DFT results

At the transition-state theory on optB88-vdW//r2SCAN+rVV10 level, the reaction MoCl5 → MoCl4* + Cl* on bare (110) face of tungsten (cell footprint 1.13 nm², gas pressure set to 10 Pa) (remark: r2SCAN+rVV10 missed its lab check on sticking probabilities; a lower, reacted state exists; the product can fall back, so it assumes a further step that takes 1 s) shows a log10 of the net rate per site in s⁻¹, ignoring competing reactions (150 °C) of 1.1, a log10 of the net rate per site in s⁻¹, ignoring competing reactions (250 °C) of 1.0, a log10 of the net rate per site in s⁻¹, ignoring competing reactions (350 °C) of 0.8 and a log10 of the net rate per site in s⁻¹, ignoring competing reactions (450 °C) of 0.8. At the PBE0-D3(BJ)/SMD//B3LYP-D4 with 12 explicit outer waters level, the aqueous equilibrium C2H10N2²⁺ ⇌ C2H9N2⁺ + H⁺ (ligand, in any protonation state: ethylenediamine) (remark: the method's mean absolute error on like measurements is 1.6 log units; a structure keeps a stray imaginary mode) shows a pKa at 25 °C of 6.2. According to rev-vdW-DF2, an ordered monolayer of the amine C10H6F17N (R-NH2 → RNH2*, R = 1H,1H,2H,2H-perfluorodecyl) on Cu(111) (clean surface) (2.6 molecules/nm², 1 per cell) has a number of gauche bonds in the tails of 0 per cell, a mean number of bonds to the surface of 1 per molecule and a bond length from the molecule's N to the surface's Cu of 2.14 Å. At the rev-vdW-DF2 level, the reaction ScCp3* → Sc(cyclo[CCHCHCHCH])Cp2* + H* on Al/Sc-terminated Al3Sc(111) (remark: a lower path, on which other bonds change too, may exist) shows a C-H distance in the transition state (breaking bond) of 1.72 Å, a magnitude of the transition state's imaginary frequency (rigid slab) of 650 cm-1, a net Bader charge on the adsorbate in the transition state of -1.09 e and a zero-point correction to the forward barrier of -0.20 eV. At the HSE06 ΔSCF on r2SCAN geometries level, interstitial N in wurtzite GaN (P63mc) (charge +3, atom: Ga with 3 N at 1.87 to 1.88 Å, 2.5 Å from the defect) (remark: such values missed their lab check, which had only other elements) shows a core-level Ga 2p binding-energy shift (relative to the perfect crystal) of 2.11 eV. At the r2SCAN+rVV10 level, AlN(10-10), with one NH2 on each top Al and one H on each top N, after replacing 4.3 NH2 per nm² by Cl (0.93 nm² surface cell) shows a number of broken back bonds in the cell of 0.0. According to transition-state theory on r2SCAN+rVV10, the reaction MoO2Cl2 → MoO2Cl* + Cl* at a full inhibitor layer of butanethiol (bound by BuSH → C4H9S* + ½ H2; 5.4 per nm²) on bare (111) face of platinum (cell footprint 1.67 nm², gas pressure set to 10 Pa) (remark: not checked against measurements; from a constrained structure, not a true saddle; the product can fall back, so it assumes a further step that takes 1 s; the top may be a constrained point on the way into the layer; with estimated vibrations) has a log10 of the net rate per site in s⁻¹, ignoring competing reactions (250 °C) of -19.8, a log10 of the net rate per site in s⁻¹, ignoring competing reactions (400 °C) of -18.3 and a log10 of the net rate per site in s⁻¹, ignoring competing reactions (550 °C) of -17.3. According to RPBE on r2SCAN+rVV10 geometries, single Ir atom on freestanding pristine monolayer ZrS₂ in the 1T phase (remark: the same calculation in r2SCAN+rVV10 missed its lab check; may not be converged) has an energy relative to the free atom (at the transition state for passing through) of -2.80 eV. At the r2SCAN+rVV10//rev-vdW-DF2 level, decomposition of surface-bound CH to atomic C and H on the aluminum-terminated (110) facet of Al₃Ta (remark: not checked against measurements) shows a reaction energy (each species adsorbed separately) of 1.28 eV. At the scalar-relativistic r2SCAN level, an isolated system of one neutral carbon atom and one neutral ruthenium atom (zero of energy at infinitely separated atoms, lowest electronic state obtained) (remark: not checked against measurements) shows an interaction energy (0.15 Å apart) of 8712.1 eV, an interaction energy (0.2 Å apart) of 5136.0 eV, an interaction energy (0.25 Å apart) of 3266.0 eV, an interaction energy (0.3 Å apart) of 2144.6 eV, an interaction energy (0.35 Å apart) of 1454.7 eV and an interaction energy (0.4 Å apart) of 1019.8 eV. At the HSE06 on r2SCAN geometries level, a Zn atom (neighbours O at 1.97, 2.03 and 2.30 Å; H at 1.56 Å; nearest metal Zn at 2.70 Å; 1.56 Å from the defect) at interstitial H (charge -1; as H on metal; nearest metals Zn at 1.6 Å, Zn at 2.7 Å, Zn at 2.8 Å, Zn at 3.0 Å and Zn at 3.2 Å) in non-crystalline Ga-Zn oxide of metal composition Ga:Zn = 1:5 (remark: such values missed their lab check; a learned potential made the glass; usually not the lowest form at this charge; includes a lasting rearrangement of the glass) shows a quadrupole coupling C_Q of ⁶⁷Zn of -35.5 MHz and a field-gradient asymmetry η of 0.76. At the a mean-field microkinetic model on rev-vdW-DF2 (worse than guessing on published processes) level, thermal ALD of RhSi on Si-terminated MnP-type RhSi(011) (b < a < c) using CpRh(CO)2 followed by SiH₂I₂ (doses: 10 Pa for 2 s then 100 Pa for 10 s, with 5 s purges) (remark: this model missed its lab check; the model has no sink for the precursor's carbon, so any that stays limits growth; some by-products' volatility is assumed; self-limited growth) shows a net Rh growth per cycle (400 °C) of 8.9 atoms/nm² and a net Si growth per cycle (400 °C) of 12 atoms/nm². At the DFT (LDA) level, a 4-layer stack of InSe in AbbA BccB CaaC AbbA stacking (stacking written from the bottom layer up, anion sites capitalized) (remark: not checked against measurements; the LDA lacks long-range dispersion) shows an interlayer binding energy (per interface) of 10.21 meV/Å². According to PBE0-D3(BJ), gaseous Ti(C5Me5)(OtBu)3 has a dipole moment of 0.26 D, a HOMO energy of -5.79 eV, a computed HOMO-LUMO gap of 5.30 eV, a zero-point energy of 1576.5 kJ/mol, a standard entropy at 298 K of 859 J/(mol K) and a harmonic wavenumber of the strongest infrared band of 1034 cm-1. According to scalar-relativistic r2SCAN, an isolated system of one neutral beryllium atom and one neutral silicon atom (lowest state found, V(r)/(Z_1Z_2e²/4πε_0r)) (remark: not checked against measurements) has a screening function (0.6 Å apart) of 0.0828, a screening function (0.7 Å apart) of 0.0597, a screening function (0.8 Å apart) of 0.0447, a screening function (0.9 Å apart) of 0.0346, a screening function (1 Å apart) of 0.0273 and a screening function (1.1 Å apart) of 0.0215. According to DFT-HSE06, F on O's site next to F on O's site in α-quartz SiO2 (P3221) (charge -1, spin 1/2, about C1 symmetry, nucleus: Si with 4 O at 1.58 to 1.63 Å, 3.14 Å from the atom with the most spin) (remark: this charge is never the stable one; the isotropic part lacks core polarization) has a principal ²⁹Si hyperfine value (smallest in size) of -26.8 MHz, a principal ²⁹Si hyperfine value (middle in size) of -27.0 MHz and a principal ²⁹Si hyperfine value (largest in size) of -32.2 MHz. At the DFT-r2SCAN level, an O atom (bonded to 3 In; 3.71 Å from the defect) at an O vacancy (charge +2; the missing O was bonded to 3 In and 1 Zn; nearest metals Zn at 2.5 Å, In at 2.6 Å, In at 2.7 Å, In at 2.7 Å and In at 3.0 Å) in non-crystalline In-Zn oxide of metal composition In:Zn = 5:1 (remark: not checked against measurements; a learned potential made the glass; without the cell's charged background, about 0.2 eV higher per unit of positive charge; with the core hole its sign may differ) shows an initial-state O 1s binding-energy shift (relative to its element's mean in the defect-free film) of 0.39 eV and an initial-state O 1s binding-energy shift (relative to the same atom without the defect) of 0.23 eV. According to scalar-relativistic r2SCAN, an isolated system of one neutral boron atom and one neutral potassium atom (lowest-energy state found, μ > 0 for K(δ+) polarity) has a dipole moment (0.07 Å apart) of 2.66 D, a dipole moment (0.1 Å apart) of 2.64 D, a dipole moment (0.125 Å apart) of 2.15 D, a dipole moment (0.15 Å apart) of 1.99 D, a dipole moment (0.2 Å apart) of 1.74 D and a dipole moment (0.25 Å apart) of -5.08 D. At the CCSD(T)//ωB97X-D3(BJ) level, the gas-phase dissociative electron attachment e⁻ + Mo(OMe) → Mo⁻ + OCH3 (remark: not checked against measurements) shows a thermochemical threshold energy at 0 K of 2.36 eV. According to rev-vdW-DF2, CCCCC* → CCC* + C2* on Si-terminated CoSi₂(111) (remark: this method missed its lab check; the surface itself rearranges) has an activation barrier from the adsorbed reactant of 1.60 eV. At the HSE06-D3(BJ)//r2SCAN+rVV10 level, the reaction Ga (adatom) + As (top layer) → Ga (top layer) + As (adatom) (incorporation of an adatom) on clean Si(001)-(2×1) with its surface layer replaced by As (2.36 nm² surface cell) (remark: not checked against measurements) shows an incorporation energy (negative if favourable) of -0.14 eV. According to r2SCAN+rVV10, Zn ad-cluster of 2 atoms on Ru(0001) (energetically preferred 3D or upright adsorption geometry) (remark: the program warned about an electronic state) has a shortest Zn-Zn distance within the cluster of 2.46 Å, a shortest distance to a surface Ru atom of 2.55 Å, a net Bader charge on the cluster of 0.33 e, a net Hirshfeld spin moment on the cluster of 0.0 μB and an adhesion energy against the free cluster frozen in this shape (positive if bound) of 2.82 eV. According to optB86b-vdW, a parallel bilayer of PtSe2 on GaSe midway between AbbA BcA and AbbA CaB stacking (stacking sequence read from the bottom up, capital letters denote anions, lattice-matched by strain) (remark: not checked against measurements) has an electrostatic potential step (vacuum above minus below) of -160.2 mV. According to DFT-r2SCAN, the 24 In atoms in InGaZnO₄ (amorphous) (pristine, quenched model 8) (remark: such values missed their lab check, which had only other elements; a learned potential made the glass) has a mean size of the quadrupole coupling C_Q of ¹¹⁵In (over all) of 228 MHz, a mean size of the quadrupole coupling C_Q of ¹¹⁵In (over the 8 bonded to 5 O) of 274 MHz and a mean size of the quadrupole coupling C_Q of ¹¹⁵In (over the 15 bonded to 6 O) of 197 MHz. At the PBEsol (partly with r2SCAN force constants) + T-matrix and Boltzmann transport level, an antimony dopant on a gallium site in zinc-blende gallium(III) arsenide (F-43m, #216) (q = +2, no scattering by free electrons or holes) (remark: the same calculation in r2SCAN missed its lab check on dopants that give free carriers; the defect's scattering is probably a little low; the change in the bonds probably reaches beyond the atoms calculated; from a small supercell, whose images affect the defect strongly) shows a threshold defect concentration (lowering the lattice thermal conductivity at 300 K by 10%) of 3.5e+19 cm⁻³ and a threshold defect concentration (lowering the lattice thermal conductivity at 300 K by 50%) of 5.6e+20 cm⁻³. According to ωB97M-V//ωB97X-D3(BJ), gaseous RhCp(C2H4) (name: (cyclopentadienyl)(ethylene)rhodium) has a Rh 4d share of the extra electron's orbital in the relaxed anion of 57 %, a C 2p share of the extra electron's orbital in the relaxed anion of 33 %, a Rh 5s share of the extra electron's orbital in the relaxed anion of 5 % and a root-mean-square radius of the extra electron's orbital in the relaxed anion of 1.8 Å. According to HSE06 at r2SCAN's lattice, the carbon interstitial next to the carbon interstitial in diamond cubic silicon (Fd-3m, #227) (C_2h-symmetric defect with net charge -1) has a mean distance from C to 3 Si neighbours (for the defect's C with the shorter distance to its nearest Si, 64-site cell, one k-point) of 1.784 Å and a mean distance from C to 3 Si neighbours (for the defect's C with the longer distance to its nearest Si, 64-site cell, one k-point) of 1.809 Å. According to RPBE on r2SCAN+rVV10 geometries, one Ti atom on free-standing monolayer 1H-MoS2 with a 21.8° tilt boundary of pentagons and heptagons, with S-S bonds (remark: the same calculation in r2SCAN+rVV10 missed its lab check) has a binding energy (at its deepest site, against the free atom, positive if bound) of 6.41 eV and an energy relative to an adatom on the pristine sheet (at its deepest site) of -4.33 eV. According to ωB97M-V//ωB97X-D3(BJ), gaseous PdMe2 (name: dimethylpalladium) (remark: not checked against measurements; spin-contaminated) has an anion vertical detachment energy of 2.47 eV. At the optB88-vdW//rev-vdW-DF2 level, the (111) surface plane of orthorhombic titanium monosilicide (Pnma, #62) (outer planes as cut: Ti/Si/Si/Ti at depths of 0.0/0.6/1.0/1.6 Å, axes: 6.5 × 3.6 × 5.0 Å) (remark: not checked against measurements) shows a surface energy of 2.30 J/m². According to DFT-HSE06, an iron dopant on a molybdenum site in 3R-molybdenum(IV) sulfide (R3m, #160) (remark: this method missed its lab check on levels) has a zero phonon line (electron capture at charge 0) of 0.91 eV, a relaxation energy (electron capture at charge 0) of 0.06 eV, an emission peak if radiative (electron capture at charge 0) of 0.84 eV and an emission width at 300 K (electron capture at charge 0) of 0.14 eV. At the r2SCAN-D4//PBE0-D3(BJ) level, the gas-phase reaction Ge(SH)4 → Ge(SH)3 + SH (remark: not checked against measurements) shows a bond dissociation enthalpy at 298 K of 285.1 kJ/mol.